Task: estimate the GGA-PBEsol result for TaVP2O10 (Cm).
Answer: E_f -2.41 eV/atom